## Hf$_2$P$_2$Se (P$\bar{3}$m1)
AM05 results
remark: without LO-TO splitting
maximum zone-center phonon frequency (no LO-TO splitting): 340 cm^-1

## ScRu$_2$P$_2$ (I4/mmm)
DFT-PBEsol results
remark: without LO-TO splitting
maximum zone-center phonon frequency (no LO-TO splitting): 516 cm^-1

## CdCN2 (R-3m)
DFT (r2SCAN) results
remark: without LO-TO splitting
maximum zone-center phonon frequency (no LO-TO splitting): 2042 cm^-1

## In$_3$Al$_2$AsSb$_4$ (R3m), biaxial ε$_∥$ = +1%, (10$\bar{1}$0) plane
DFT-PBEsol results
remark: without LO-TO splitting
maximum zone-center phonon frequency (no LO-TO splitting): 339 cm^-1

## Al$_2$Zr$_2$O$_7$ (Fd$\bar{3}$m)
MACE-MPA-0 (machine-learned potential) results
remark: without LO-TO splitting
maximum zone-center phonon frequency (no LO-TO splitting): 744 cm^-1

## MgYZnGe2 (P3m1)
DFT-PBEsol results
remark: without LO-TO splitting
maximum zone-center phonon frequency (no LO-TO splitting): 276 cm^-1

## Cu$_2$InGaO$_4$ (Pmma)
DFT (r2SCAN) results
remark: without LO-TO splitting
maximum zone-center phonon frequency (no LO-TO splitting): 741 cm^-1

## RbKAg$_2$Se$_2$ (P4mm)
DFT (r2SCAN) results
remark: without LO-TO splitting
maximum zone-center phonon frequency (no LO-TO splitting): 138 cm^-1

## Na$_3$HF$_2$ (Immm)
DFT (r2SCAN) results
remark: without LO-TO splitting
maximum zone-center phonon frequency (no LO-TO splitting): 840 cm^-1

## Mo2IrNi (Cmmm)
MACE-MPA-0 (machine-learned potential) results
remark: without LO-TO splitting
maximum zone-center phonon frequency (no LO-TO splitting): 193 cm^-1

## SnO$_2$ (Pmn2$_1$)
DFT (r2SCAN) results
remark: doubtful: this method may have relaxed the cell to another structure than the given one; without LO-TO splitting
maximum zone-center phonon frequency (no LO-TO splitting): 720 cm^-1
experiment: SnO2 (rutile, P42/mnm): highest zone-centre phonon 776 cm⁻¹ (single crystal, B2g, Raman)

## MnSnN2 (I-42d)
PET-OMat-S (machine-learned potential) results
remark: not the ground state; without LO-TO splitting
maximum zone-center phonon frequency (no LO-TO splitting): 579 cm^-1